When the reaction O-H* + Ru(cymene)(chd) → O-Ru(chd)(cymene·H)* (Ru(cymene)(chd) = (1,3-cyclohexadiene)(p-cymene)ruthenium) at a full inhibitor layer of bis(dimethylamino)dimethylsilane (bound by SiMe2(NMe2)2 + H* → SiC4H12N* + C2H7N; 2.1 per nm²) on a-SiO2 (4.1 OH/nm²) (supercell area 1.45 nm², p_gas = 10 Pa) is calculated with transition-state theory on r2SCAN+rVV10 (remark: not checked against measurements; from a constrained structure, not a true saddle; one patch of a glass that a learned potential made; the slab has a lower form; with estimated vibrations), the base-10 logarithm of the Arrhenius A factor for reaction from the adsorbed precursor state in s⁻¹ at 250 °C is 12.2 and the lg(k/s⁻¹) for the reaction starting from the adsorbed state, 250 °C is -7.7.
When the reaction Ru(tmm)(CO)3 → Ru(tmm)(CO)2* + CO (Ru(tmm)(CO)3 = tricarbonyl(trimethylenemethane)ruthenium) at a full inhibitor layer of acetylacetone (enol) (bound by Hacac + NH2* → C5H7O2* + NH3; 3.4 per nm²) on amorphous Si3N4 surface with 4.3 NH2 nm⁻² and 4.3 NH nm⁻² (supercell area 1.16 nm², p_gas = 10 Pa) is calculated with transition-state theory on r2SCAN+rVV10 (remark: not checked against measurements; from a constrained structure, not a true saddle; its edge-sharing tetrahedra may be unusually reactive; one patch of a glass that a learned potential made; the slab has a lower form; with estimated vibrations), the base-10 logarithm of the Arrhenius A factor for reaction from the adsorbed precursor state in s⁻¹ at 250 °C is 13.5 and the lg(k/s⁻¹) for the reaction starting from the adsorbed state, 250 °C is -47.0.
When the reaction [S]* + Si2Cl6 → Cl* + [S]Si(SiCl3)Cl2* at a full inhibitor layer of butanethiol (bound by BuSH → C4H9* + S* + ½ H2; 2.7 per nm²) on clean W(110) surface (supercell area 1.48 nm², p_gas = 10 Pa) is calculated with transition-state theory on r2SCAN+rVV10 (remark: not checked against measurements; an unconfirmed saddle; with estimated vibrations), the base-10 logarithm of the Arrhenius A factor for reaction from the adsorbed precursor state in s⁻¹ at 400 °C is 12.4 and the lg(k/s⁻¹) for the reaction starting from the adsorbed state, 400 °C is 3.7.
We ran transition-state theory on r2SCAN+rVV10 on the reaction [C4H7O]* + Hf(OtBu)4 → OtBu* + [C4H7O]Hf(OtBu)3* (Hf(OtBu)4 = tetrakis(tert-butoxo)hafnium) at a full inhibitor layer of butanal (bound by butanal → C4H7O* + ½ H2; 3.8 per nm²) on bare Ru(0001) (1.57 nm² cell, gas at 10 Pa) (remark: not checked against measurements; from a constrained structure, not a true saddle; with estimated vibrations) and found that its base-10 logarithm of the Arrhenius A factor for reaction from the adsorbed precursor state in s⁻¹ at 250 °C is 11.8 and its lg(k/s⁻¹) for the reaction starting from the adsorbed state, 250 °C is -22.3.